compound  symmetry  case  theory  remark  formation energy [eV]
Hf4CN3  Pm-3m  neutral Hf vacancy (next to 6 N), 32-atom cell, from the pure elements  r2SCAN meta-GGA  doubtful: it includes the strain energy of another functional's geometry  2.29
cubic zinc selenide  -  neutral interstitial Li atom (Li_{i}), 32-atom cell, Se-rich  MACE-MPA-0 (machine-learned potential)  -  -0.46
W2MoGeSi5  Cm  neutral antisite Ge on the Si sublattice (Ge_{Si}) (next to 3 Mo, 5 Si and 2 W), 27-atom cell, from the pure elements  DFT (PBE)  -  0.63
2H-MoTe2  P63/mmc  neutral Mo-on-Te antisite, 24-atom cell, Mo-rich  DFT-LDA  doubtful: it includes the strain energy of another functional's geometry  4.05
Cu5AuSn2 intermetallic  Amm2  neutral antisite Sn on the Cu sublattice (Sn_{Cu}) (site 3 of 3), 32-atom cell, from the pure elements  DFT (PBE)  -  1.08
ordered NbAs0.5P0.5  Cc  neutral P monovacancy (V_{P}) (site 1 of 2), 32-atom cell, from the pure elements  r2SCAN meta-GGA  -  4.68
PtSn4 intermetallic  C2/c  neutral Pt monovacancy (V_{Pt}), 30-atom cell, Sn-rich  r2SCAN meta-GGA  -  1.35
TaGe2  P3212  neutral C interstitial, 27-atom cell, Ta-rich  vdW-DF-cx  doubtful: it includes the strain energy of another functional's geometry  3.58
ordered Ge0.125Si0.875  R3m  neutral Si monovacancy (V_{Si}) (site 3 of 7), 32-atom cell, Ge-rich  DFT (PBEsol)  -  2.44
Pt3TeSSe4  Cm  neutral antisite S on the Se sublattice (S_{Se}) (site 4 of 4), 27-atom cell, from the pure elements  SCAN  doubtful: it includes the strain energy of another functional's geometry  0.02
ordered Ga0.5Al0.5P0.5Sb0.5  R3m  neutral P monovacancy (V_{P}), 28-atom cell, from the pure elements  SevenNet-l3i5 (machine-learned potential)  -  2.09
PbGeO3  C2/m  neutral H interstitial, 30-atom cell, from the pure elements  DFT (PBEsol)  -  -0.07
hafnium tungsten nitride (HfW5N6)  P-31m  neutral interstitial H atom (H_{i}), 36-atom cell, from the pure elements  PET-OMAD-S (machine-learned potential)  -  1.59
2H-tungsten diselenide  -  neutral Se monovacancy (V_{Se}), under +0.8% of biaxial strain in the (0001) plane, 24-atom cell, Se-rich  DFT (PBE)  doubtful: it includes the strain energy of another functional's geometry  2.80
gallium aluminum antimonide (GaAl2Sb3)  P3m1  neutral Al monovacancy (V_{Al}) (site 2 of 2), 24-atom cell, from the pure elements  DFT-LDA  doubtful: it includes the strain energy of another functional's geometry  2.55
willemite-II silicon nitride  I-43d  neutral N monovacancy (V_{N}), 28-atom cell, Si-rich  PBE+D2  -  3.52
romarchite (tin monoxide)  -  neutral O monovacancy (V_{O}), 32-atom cell, O-rich  PBE+D3  -  3.64
AgCuAl intermetallic  P3m1  neutral antisite Ag on the Cu sublattice (Ag_{Cu}), 27-atom cell, from the pure elements  PBE+D3(BJ)  doubtful: it includes the strain energy of another functional's geometry  0.05
Si3Ge3N8  R3  neutral Ge-on-Si antisite, 28-atom cell, from the pure elements  LAK  doubtful: it includes the strain energy of another functional's geometry  2.30
stishovite (SiO2)  P42/mnm  neutral Si vacancy, 48-atom cell, O-rich  PBE+D3  doubtful: it includes the strain energy of another functional's geometry  6.02
GeSi2C2Sn  P3m1  neutral Ge vacancy (site 2 of 2), 48-atom cell, from the pure elements  PET-OMat-S (machine-learned potential)  -  -0.44
NbWS2Te2  P3m1  neutral W-on-Nb antisite, 24-atom cell, from the pure elements  PBE+D3(BJ)  -  0.91
BiFeO2S  P4mm  neutral interstitial F atom (F_{i}), 30-atom cell, from the pure elements  r2SCAN meta-GGA  doubtful: it includes the strain energy of another functional's geometry  -0.99
In5AlP2As4  Pm  neutral antisite Al on the In sublattice (Al_{In}) (site 3 of 5), 24-atom cell, from the pure elements  DFT (PBE)  doubtful  -0.52